DFT results

wurtzite-type Al0.67Sc0.33N(0001) capacitor with Ti-terminated TiN(111) electrodes at zero bias, 8 cation planes thick, ordered alloy with zigzag chains of the rarer cation, rock-salt TiN strained to fit the film, abrupt single-domain model, with 1 N removed and 1 O added for each outermost cation at its top interface, polarized toward the top interface by LDA on r2SCAN+rVV10 geometries (remark: not checked against measurements; the electrode is strained by up to 5.6%; includes any change in the interface's reconstruction) → interface N replacement energy vs. the stoichiometric interface and N2 and O2 at 0 K (uncorrected) -2.53 eV per N replaced